Computed values

1. Li4Mn3Cr(PO4)4 in Pm: DFT-HSE06 (remark: the magnetic order is undecided) largest atomic moment 4.25 μB, magnetisation 0.04 T, lead of parallel spins over the best other order -12 meV per magnetic atom
2. Li8Tl4Bi3Sb in P-3m1: r2SCAN+rVV10 bulk modulus 32 GPa
3. PtInSi2 in P2/m: DFT-r2SCAN net magnetic moment 0.00 μB per atom
4. CoRuO2(BO3) in P21: r2SCAN+U largest atomic moment 2.47 μB, magnetisation 0.00 T, size of the spin polarisation at Fermi level 0.00 %
5. yttrium orthoborate (YBO3) in Pnma, (010) facet: DFT-r2SCAN ionization potential 8.41 eV
6. Bi2ZnO6 (213) surface in P42/mnm: DFT-r2SCAN surface energy 0.94 J/m²
7. MoSiC2 in P63mc: DFT-r2SCAN volume 10.3 Å³ per atom
8. ScNiZn3Bi4 in P3: r2SCAN+rVV10 formation energy -0.19 eV per atom